DFT results

PdBi2 [I4/mmm], r2SCAN structure
functional: HSE06 + Boltzmann transport with a constant mean free path
remark: the same calculation in r2SCAN missed its lab check; without dispersion, so weakly bound layers or chains may lie too far apart; the lattice has imaginary phonons at 295 K in one or more functionals
apparent carrier density from the size of the mean Hall coefficient at 295 K: 2.54 ×10²² cm⁻³
Hall mobility at 295 K per nm of mean free path: 1.99 cm²/(V s)

unsupported 8-cation-layer (110) slab cleaved from ferroelectric o-ZrO2 (Pca21), polar axis c, with 3 NH3 taken up on each face per 37 Å² cell
functional: r²SCAN+rVV10
remark: not checked against measurements
spacing between cation layers 1 and 2 (counted from the surface, mean of both faces): 1.503 Å
spacing between cation layers 2 and 3 (counted from the surface, mean of both faces): 2.096 Å
spacing between cation layers 3 and 4 (counted from the surface, mean of both faces): 1.575 Å
spacing between cation layers 4 and 5 (counted from the surface, mean of both faces): 2.069 Å

bare amorphous InGaZnO4, C atom (bonded to H, 2 C and Pt; one of 3 alike) of intact adsorbed Pt(MeCp)Me3, coverage 0.86 per nm²
functional: r²SCAN on r²SCAN+rVV10 geometries
remark: one small patch, and a learned potential made the glass
Bader charge of C (ground state): -0.14 e
Bader charge of C (with the core hole, counting its charge): -1.24 e
adsorbate's gain of Bader electrons with the core hole (which overstates the charge transfer): 0.14
range of the initial-state C 1s shifts over the like atoms (highest less lowest): 0.35 eV

reaction Ru(EtCp)(dmpd)* → Ru(EtCp)* + dmpd* on Ru(10-15), dmpd: 2,4-dimethylpentadienyl
functional: harmonic transition-state theory on RPBE//rev-vdW-DF2
remark: the barrier may be far too high, as the path may not begin at the reactant's lowest pose
log10 of the forward rate constant in s⁻¹ (200 °C): 4.7
log10 of the forward rate constant in s⁻¹ (300 °C): 6.1
log10 of the forward rate constant in s⁻¹ (400 °C): 7.1
log10 of the backward rate constant in s⁻¹ (300 °C, per site at unit coverages): -11.1
log10 of the reaction probability per collision from the gas (300 °C): 0.0